Computed values

We ran GFN1-xTB (tight binding) on CuAu-ordered InGaP2 (+2% biaxial strain in the (001) plane) and found that its volume is 24.5 Å³ per atom.
When YGaN2 (P3m1) is calculated with PET-OMAD-S (machine-learned potential), the volume is 14.6 Å³ per atom.